Calculated properties

When the band of the O-H stretch of OH bonded to Hf (2 modes per cell) at the reacting site before the step O-Hf(NEtMe)(OH)2* + H2O → O-Hf(OH)3* + HNEtMe (earlier: Hf(NEtMe)4 binds at O-H and loses NEtMe as HNEtMe, then H2O replaces the grafted group's NEtMe with OH, releasing HNEtMe (twice)) on α-cristobalite SiO2(101) with 4.9 single silanols per nm² (1.6 nm² cell) is calculated with rev-vdW-DF2, the mean length of the stretching bonds is 0.970 Å.